rhombohedral strontium niobium oxide (Sr3Nb2O8) [R-3m] | r2SCAN+rVV10 | calculated energy gap 4.91 eV